Calculated properties

We ran r2SCAN on GaP (F-43m) with Te on 3.12% of the P sites (7.7×10²⁰ cm⁻³) (periodic array of neutral dopants, at the undoped r2SCAN lattice, site symmetry -43m) (remark: not checked against measurements) and found that its mean nearest-neighbor distance of Te is 2.634 Å, its displacement of Te from the lattice site is 0.00 Å and its mean nearest-neighbor distance of the replaced atom in the undoped host is 2.361 Å.